DFT results

Experiment gives Rh (Fm-3m) a shear modulus of 153 GPa, a Young's modulus of 370 GPa, a C11 of 413 GPa (fcc, 300 K) and a C12 of 194 GPa (single crystal). Rh was studied in GGA-PBE, where its density of states N(E) averaged over approximately EF ± 0.2 eV equals 1.359 states/eV per atom, its Fermi velocity averaged over the Fermi surface equals 5.928 10⁵ m/s, its G_Hill equals 158.3 GPa, its Hill-averaged Young's modulus equals 395.6 GPa, its elastic modulus C11 equals 423.8 GPa and its elastic modulus C12 equals 182.5 GPa.

Within GGA-PBEsol, Sc₃V₃Tl₂C₂ (scandium vanadium thallium carbide) in P4̄m2 is found to have a density of states N(E) averaged over approximately EF ± 0.2 eV of 0.590 states/eV per atom, a spin polarization near the Fermi level of -8.55 % and a largest atomic spin magnetic moment of 0.807 μ_B.

Within GGA-PBEsol, Mn₃InC (manganese indium carbide) in Pm3̄m (remark: doubtful) is found to have a density of states N(E) averaged over approximately EF ± 0.2 eV of 0.904 states/eV per atom.

Within optB88-vdW, ScZn₂Te₃H in P6̄m2 (in the unit cell of ScZn₂Te₃F) is found to have a density of states N(E) averaged over approximately EF ± 0.2 eV of 0.163 states/eV per atom.

AlBAs₂ in P6̄m2 was studied in r²SCAN+D3(BJ), where its density of states N(E) averaged over approximately EF ± 0.2 eV equals 0.054 states/eV per atom.

Ti₂AgIn intermetallic in P4mm (+2% strain along [100], no Poisson relaxation) was studied in GGA-PBEsol, where its density of states N(E) averaged over approximately EF ± 0.2 eV equals 0.995 states/eV per atom and its Fermi velocity averaged over the Fermi surface equals 2.606 10⁵ m/s.

Ta₂NbCN₂ in Pm (+1.5% [010] uniaxial strain) was studied in r²SCAN, where its density of states N(E) averaged over approximately EF ± 0.2 eV equals 0.212 states/eV per atom, its strain energy per atom equals 5.035 meV/atom and its uniaxial tensile stress (negative in compression) equals 8.992 GPa.

Pd₃Ag intermetallic in I4/mmm was studied in GGA-PBEsol, where its density of states N(E) averaged over approximately EF ± 0.2 eV equals 1.297 states/eV per atom, its Fermi velocity averaged over the Fermi surface equals 2.468 10⁵ m/s, its G_Hill equals 50.47 GPa, its Hill-averaged Young's modulus equals 138.4 GPa, its elastic modulus C11 equals 211.0 GPa and its elastic modulus C12 equals 174.0 GPa.

Ta₃TiVC₅ (tantalum titanium vanadium carbide) in I4mm (+2.25% [001] uniaxial strain) was studied in GGA-PBE, where its density of states N(E) averaged over approximately EF ± 0.2 eV equals 0.424 states/eV per atom, its strain energy per atom equals 9.478 meV/atom and its uniaxial tensile stress (negative in compression) equals 12.15 GPa.

Within GGA-PBE, CrCoHgZn intermetallic in P4mm (P = 8 GPa) is found to have a density of states N(E) averaged over approximately EF ± 0.2 eV of 0.493 states/eV per atom, a Fermi velocity averaged over the Fermi surface of 3.138 10⁵ m/s, a spin polarization near the Fermi level of -14.01 % and a largest atomic spin magnetic moment of 2.972 μ_B.

Within TPSS, ReWS3Se in P3m1 is found to have a density of states N(E) averaged over approximately EF ± 0.2 eV of 0.411 states/eV per atom.

Ta6AuCu in Pm-3 was studied in GGA-PBE, where its density of states N(E) averaged over approximately EF ± 0.2 eV equals 1.386 states/eV per atom.

HgZn₂Sn intermetallic in F4̄3m (P = 3 GPa) was studied in GGA-PBEsol (remark: doubtful), where its density of states N(E) averaged over approximately EF ± 0.2 eV equals 0.362 states/eV per atom.

Within optB88-vdW, ordered Si₀.₅Sn₀.₅ in P6₃/mmc is found to have a density of states N(E) averaged over approximately EF ± 0.2 eV of 0.529 states/eV per atom and a Fermi velocity averaged over the Fermi surface of 9.303 10⁵ m/s.

PbGe₅C₂ in P3m1 (P = 8 GPa) was studied in GGA-PBEsol (remark: doubtful: the k-mesh, or the interpolation on it, may be too coarse), where its density of states N(E) averaged over approximately EF ± 0.2 eV equals 0.226 states/eV per atom.

Within GGA-PBE, Ni4SiGe3 in Pm (+1% biaxial strain in the (001) plane) is found to have a density of states N(E) averaged over approximately EF ± 0.2 eV of 0.307 states/eV per atom, a strain energy per atom of 1.841 meV/atom and an average in-plane stress (tensile positive) of 2.167 GPa.

MoZrN₂ (molybdenum zirconium nitride) in Pnnm (in the unit cell of MoRuN₂) was studied in WC, where its density of states N(E) averaged over approximately EF ± 0.2 eV equals 0.379 states/eV per atom.

When Pt (Fm-3m) is measured, the shear modulus is 62.2 GPa, the Young's modulus is 168 GPa (293 K), the C12 is 251 GPa (cubic, single crystal, 298 K) and the C44 is 76.5 GPa (fcc). Within GGA-PBE, Pt is found to have a density of states N(E) averaged over approximately EF ± 0.2 eV of 1.883 states/eV per atom, a Fermi velocity averaged over the Fermi surface of 4.075 10⁵ m/s, a G_Hill of 56.32 GPa, a Hill-averaged Young's modulus of 157.3 GPa, an elastic modulus C12 of 223.0 GPa and an elastic modulus C44 of 65.50 GPa.

WV₃Si₂Ge₂ in Pm (under +1.5% shear between [010] and [100]) was studied in GGA-PBEsol, where its density of states N(E) averaged over approximately EF ± 0.2 eV equals 0.659 states/eV per atom, its strain energy per atom equals 0.026 meV/atom and its tangential stress equals 0.077 GPa.

Within r²SCAN, SnSSe in R3m (in the unit cell of WSSe) is found to have a density of states N(E) averaged over approximately EF ± 0.2 eV of 0.531 states/eV per atom and a Fermi velocity averaged over the Fermi surface of 7.649 10⁵ m/s.

NbWS2Se2 in P-6m2 (at 0.5 GPa) was studied in GFN1-xTB (tight binding), where its density of states N(E) averaged over approximately EF ± 0.2 eV equals 0.823 states/eV per atom.

beta-CoAl (P = 1.5 GPa) was studied in PW91, where its density of states N(E) averaged over approximately EF ± 0.2 eV equals 0.419 states/eV per atom, its Fermi velocity averaged over the Fermi surface equals 2.852 10⁵ m/s, its Drude ħω_p (rms average over x, y and z) equals 3.965 eV and its orientationally averaged ρλ figure of merit equals 17.28 10⁻¹⁶ Ω m².

ordered SnSSe₀.₅Te₀.₅ in P3m1 ((0001) in-plane biaxial strain of +1.5%, no out-of-plane cell relaxation) was studied in PBE+D3(BJ), where its density of states N(E) averaged over approximately EF ± 0.2 eV equals 0.240 states/eV per atom, its strain energy per atom equals 3.896 meV/atom and its average in-plane stress (tensile positive) equals 1.718 GPa.

ZrWTe8 in P422 (+2.4% biaxial strain in the (001) plane) was studied in GGA-PBEsol (remark: doubtful), where its density of states N(E) averaged over approximately EF ± 0.2 eV equals 0.319 states/eV per atom.